DFT results

compound; symmetry; system; method; remark; formation energy E_f [eV]
sylvanite (AgAuTe4); -; neutral missing Ag atom, 24-atom host supercell, chemical potentials taken from the elemental phases; DFT-PBEsol; -; 0.71
Nb5Ta2; I4/mmm; neutral missing Nb atom (site 3 of 3), supercell of 35 atoms, under niobium-rich conditions; GAM; doubtful: it includes the strain energy of another functional's geometry; 4.34
Si7Sn; P21/m; neutral missing Si atom (site 6 of 7), supercell of 32 atoms, under silicon-rich conditions; DFT-HSE06; doubtful: it includes the strain energy of another functional's geometry; 3.07
CoFe4Ge2; R-3m; neutral Ge-on-Fe antisite (next to 1 Co, 9 Fe and 4 Ge), 28-atom host supercell, chemical potentials taken from the elemental phases; DFT-PBEsol; -; 0.83
AlGa2P3; P3m1; neutral missing Al atom (site 2 of 2), 36-atom host supercell, chemical potentials taken from the elemental phases; DFT (LDA); doubtful: it includes the strain energy of another functional's geometry; 4.99
NbS3Se5W3; Pm; neutral missing Se atom (site 4 of 5), 24-atom host supercell, chemical potentials taken from the elemental phases; DFT-HSE06; doubtful: it includes the strain energy of another functional's geometry; 2.78
Ba2Ag4Ga3Al; C222; neutral Al-on-Ag antisite (site 1 of 3), 30-atom cell, from the pure elements; DFT-PBEsol; -; -0.44
Hf2ZrTiO8; Pm; neutral Zr-on-Hf antisite (site 2 of 2), 24-atom cell, from the pure elements; MACE-MPA-0+D3(BJ) (machine-learned potential); -; 0.56
Br5ClHfRb2; I4mm; neutral missing Rb atom, 36-atom host supercell, chemical potentials taken from the elemental phases; optB86b-vdW; doubtful: it includes the strain energy of another functional's geometry; 4.98
Zn4STe3; Amm2; neutral Te-on-Zn antisite (next to 1 S and 3 Te), 32-atom cell, from the pure elements; PBEsol+D3; doubtful: it includes the strain energy of another functional's geometry; 2.04
Sn5C3Ge2; P3m1; neutral Sn vacancy (site 5 of 5), 30-atom cell, from the pure elements; MACE-MPA-0 (machine-learned potential); -; -0.05
Pb7Se8Sn; P-1; neutral missing Se atom (site 3 of 4), 32-atom host supercell, chemical potentials taken from the elemental phases; DFT-r2SCAN; doubtful; 2.51